Q: What does DFT-PBEsol give for the Fe4Ni (010) surface [Fmmm] (slab thickness = 6.0 Å) (remark: doubtful: it includes the strain energy of another functional's geometry)?
A: The surface energy is 2.97 J/m2.

Q: What does PET-MAD-S 1.6 (machine-learned potential) give for the beta-germanium telluride (100) surface (slab thickness = 6.0 Å)?
A: The surface energy is 0.09 J/m2.

Q: What does MACE-MPA-0 (machine-learned potential) give for the MoCrAl (110) surface [I4mm] (slab thickness = 6.5 Å)?
A: The surface energy is 2.07 J/m2.

Task: estimate the PET-OMat-S (machine-learned potential) result for the potassium antimonide (0001) surface [P6_3/mmc] (slab thickness = 10.7 Å).
Answer: surface energy 0.17 J/m2

Task: estimate the DFT-PBE result for the (11-20) surface of GaBAs2 [R3m] (7.5 Å film).
Answer: surface energy 0.42 J/m2

Q: What does MACE-MPA-0 (machine-learned potential) give for the (110) surface of L10 CoNi [P4/mmm] (6.9 Å film)?
A: The surface energy is 2.43 J/m2.

Task: estimate the PW91 result for the Al3As2Sb (010) surface [Imm2] (slab thickness = 18.8 Å) (remark: doubtful: it includes the strain energy of another functional's geometry).
Answer: surface energy 0.71 J/m2

Q: What does DFT-r2SCAN give for the LiTiO2 (001) surface [I4_1/amd] (slab thickness = 8.4 Å)?
A: The surface energy is 0.98 J/m2.

Task: estimate the SevenNet-l3i5 (machine-learned potential) result for the TaNbB2 (010) surface [Amm2] (slab thickness = 4.9 Å).
Answer: surface energy 3.68 J/m2

Task: estimate the DFT-PBEsol result for the NbReSi (10-10) surface [P-62m] (slab thickness = 5.9 Å).
Answer: surface energy 3.01 J/m2

Q: What does DFT-PBEsol give for the FeCoNi2B2 (110) surface [Fmm2] (slab thickness = 5.4 Å)?
A: The surface energy is 2.90 J/m2.

Task: estimate the SevenNet-l3i5 (machine-learned potential) result for the nickel monosilicide (010) surface [Pmmn] (slab thickness = 9.8 Å) (remark: doubtful).
Answer: surface energy 1.54 J/m2

In the lab, SiO2 (phase not stated) shows a mean surface energy of 0.287 J/m² (surface free energy in vacuo).
Q: What does SevenNet-l3i5+D3(BJ) (machine-learned potential) give for the (100) surface of stishovite (SiO2) [P42/mnm] (18.9 Å film)?
A: The surface energy is 1.55 J/m2.

Q: What does revPBE give for the Mg2SnSiN4 (100) surface [I-4] (slab thickness = 11.8 Å) (remark: doubtful: it includes the strain energy of another functional's geometry)?
A: The surface energy is 2.63 J/m2.

Q: What does SevenNet-l3i5 (machine-learned potential) give for the Al2CTe (11-20) surface [R3m] (slab thickness = 9.0 Å)?
A: The surface energy is 0.51 J/m2.

Q: What does DFT-PBE give for the LiCa4GaAs4 (010) surface [Cm] (slab thickness = 6.4 Å)?
A: The surface energy is 0.79 J/m2.

Task: estimate the CHGNet 0.3.0 (machine-learned potential) result for the ZrTiN2 (11-20) surface [R-3m] (slab thickness = 4.6 Å).
Answer: surface energy 1.45 J/m2

Task: estimate the vdW-DF2 result for the CaCdS2O8 (010) surface [Amm2] (slab thickness = 10.4 Å) (remark: doubtful: it includes the strain energy of another functional's geometry).
Answer: surface energy 0.43 J/m2

Task: estimate the DFT-PBE result for the HfW (100) surface [Cmmm] (slab thickness = 6.7 Å).
Answer: surface energy 2.29 J/m2

Q: What does DFT-PBE give for the B3N2P (010) surface [Cm] (slab thickness = 6.7 Å)?
A: The surface energy is 1.63 J/m2.

Q: What does DFT-PBEsol give for the B2 MgAg (110) surface [Pm-3m] (slab thickness = 9.3 Å)?
A: The surface energy is 0.96 J/m2.

Task: estimate the DFT (LDA) result for the (100) surface of Bi2O2S [I4/mmm] (5.7 Å film).
Answer: surface energy 1.03 J/m2

Task: estimate the MEAM (force field) result for the Pd2Ni5 (100) surface [C2/m] (slab thickness = 8.3 Å).
Answer: surface energy 1.74 J/m2

Q: What does MACE-MPA-0 (machine-learned potential) give for the B33 ZrNi (001) surface (slab thickness = 12.2 Å)?
A: The surface energy is 1.75 J/m2.